Computed values

WMo4Se10 [Cm, monoclinic], two-dimensional crystal, 1-layer; PET-OMat-S+D3(BJ) (machine-learned potential); cleavage energy 0.54 J/m^2
Cu3Nb2O8 [P-1, triclinic]; HSE06 (remark: not the ground state); ΔEf -1.81 eV per atom
Ra2CaSeO6 [Fm-3m, cubic]; PET-MAD-S 1.6 (machine-learned potential); Voigt–Reuss–Hill shear modulus 73.61 GPa; polycrystalline Young's modulus (Hill) 180.9 GPa; single-crystal elastic constant C11 209.3 GPa; single-crystal elastic constant C12 61.98 GPa; single-crystal elastic constant C44 73.56 GPa; polycrystalline Poisson's ratio ν (Hill average) 0.229
MnAgZn [P4/nmm, tetragonal], (110) face, film 3.9 angstroms in thickness; r²SCAN+rVV10; electronic density of states near the Fermi level (within about 0.2 eV) 0.824 states/eV per atom
Hf2CrN3 [I4/mmm], (001) surface, 13.1 Å film; r2SCAN; electronic density of states near the Fermi level (within about 0.2 eV) 0.271 states/eV per atom; degree of spin polarisation around EF 5.87 %; maximum spin magnetic moment on a single atom 2.826 Bohr magnetons
RuGeSi [P4/nmm, tetragonal], (100) face, film 10.2 angstroms in thickness; HSE06 (remark: doubtful); work function 4.88 eV
Ga3Al4P7 [R3]; RS-DDH; calculated widest band gap in the vicinity of the Fermi level 2.312 eV; calculated occupied-unoccupied gap 2.312 eV
Sn2SSe [Pmc21], sheet, 4 layers; rev-vdW-DF2; cleavage energy 0.48 J/m^2
La4N2SSe2 [C2/m, monoclinic], (010) face, film 8.0 angstroms in thickness; r2SCAN; average nearest-neighbor distance ⟨dNN⟩ 2.447 Å; film thickness (nucleus to nucleus) 6.214 Å; minimum interatomic distance 2.038 Å
Ba2CoMoO6 [Fm-3m], W substituting for Mo, 1 in 4; r2SCAN; total magnetic moment per cell 12 Bohr magnetons; maximum spin magnetic moment on a single atom 2.722 Bohr magnetons
CaTiNbIr2 [I-4m2], Sc substituting for Ca, 1 in 5; HSE06; electronic density of states near the Fermi level (within about 0.4 eV) 0.480 states/eV per atom
TaTi3C4 [Pm-3m, cubic], Ge_C (next to 2 Ta and 4 Ti), sublattice concentration 1/16; PET-MAD-S 1.6 (machine-learned potential); ΔE_sub 3.55 eV